Simulation summary

YFe2GeSi (space group No. 107) was studied in PET-OMat-S (machine-learned potential), where its c44 equals 79.73 GPa, its Poisson's ratio (Hill) equals 0.276, its isotropic aggregate VP equals 5.718 km/s, its transverse wave speed cT in a polycrystalline solid equals 3.181 km/s and its ΘD (elastic) equals 423.3 K.
Within HSE06, MgNbNi2 (space group No. 123) is found to have a c44 of 89.93 GPa, a Poisson's ratio (Hill) of 0.307, an isotropic aggregate VP of 5.505 km/s, a transverse wave speed cT in a polycrystalline solid of 2.902 km/s and a ΘD (elastic) of 403.5 K.
LiZrIrSi (space group No. 216) was studied in GGA-PBEsol, where its c44 equals 104.3 GPa, its Poisson's ratio (Hill) equals 0.297, its isotropic aggregate VP equals 5.538 km/s, its transverse wave speed cT in a polycrystalline solid equals 2.978 km/s and its ΘD (elastic) equals 405.4 K.
Within PET-OMat-S (machine-learned potential), Sr3YAl8 (space group No. 156) is found to have a c44 of 39.32 GPa, a Poisson's ratio (Hill) of 0.192, an isotropic aggregate VP of 5.676 km/s, a transverse wave speed cT in a polycrystalline solid of 3.505 km/s and a ΘD (elastic) of 405.6 K.
Within GGA-PBEsol, ordered InP0.5As0.5 (space group No. 166) is found to have a c44 of 23.33 GPa, a Poisson's ratio (Hill) of 0.282, an empirical Vickers hardness estimate of 4.221 GPa, an isotropic aggregate VP of 4.226 km/s, a transverse wave speed cT in a polycrystalline solid of 2.329 km/s and a ΘD (elastic) of 257.5 K.
Within PET-MAD-S 1.6+D3(BJ) (machine-learned potential), LiBa2CuP2 (space group No. 187) is found to have a c44 of 36.72 GPa, a Poisson's ratio (Hill) of 0.226, an isotropic aggregate VP of 4.540 km/s, a transverse wave speed cT in a polycrystalline solid of 2.701 km/s and a ΘD (elastic) of 310.1 K.
Mn3ZnS2Te2 (space group R3m) was studied in PET-OMat-S (machine-learned potential) (remark: not the ground state), where its c44 equals 1.25 GPa and its Poisson's ratio (Hill) equals 0.422.
Within PET-MAD-S 1.6 (machine-learned potential), ordered W1.5Mo1.5AlC2 (space group No. 156) is found to have a c44 of 122.9 GPa, a Poisson's ratio (Hill) of 0.307, an isotropic aggregate VP of 5.831 km/s, a transverse wave speed cT in a polycrystalline solid of 3.079 km/s and a ΘD (elastic) of 442.7 K.
ordered AlP0.2As0.4Sb0.4 (space group No. 160) was studied in PET-MAD-S 1.6 (machine-learned potential), where its c44 equals 32.09 GPa, its Poisson's ratio (Hill) equals 0.264, its empirical Vickers hardness estimate equals 5.242 GPa, its isotropic aggregate VP equals 5.392 km/s, its transverse wave speed cT in a polycrystalline solid equals 3.054 km/s and its ΘD (elastic) equals 346.0 K.
Hg2Zn4S3Te3 (space group P3m1) was studied in SG4, where its c44 equals 12.66 GPa, its Poisson's ratio (Hill) equals 0.358, its isotropic aggregate VP equals 3.530 km/s, its transverse wave speed cT in a polycrystalline solid equals 1.662 km/s and its ΘD (elastic) equals 189.4 K.
ordered Ga2.5Al0.5N2P (space group No. 156) was studied in PET-MAD-S 1.6 (machine-learned potential), where its c44 equals 67.51 GPa, its Poisson's ratio (Hill) equals 0.280, its empirical Vickers hardness estimate equals 10.82 GPa, its isotropic aggregate VP equals 6.896 km/s, its transverse wave speed cT in a polycrystalline solid equals 3.810 km/s and its ΘD (elastic) equals 526.4 K.
TaPtGa (space group P63/mmc) was studied in PET-OMat-S (machine-learned potential), where its c44 equals 47.00 GPa, its Poisson's ratio (Hill) equals 0.353, its isotropic aggregate VP equals 4.236 km/s, its transverse wave speed cT in a polycrystalline solid equals 2.019 km/s and its ΘD (elastic) equals 268.3 K.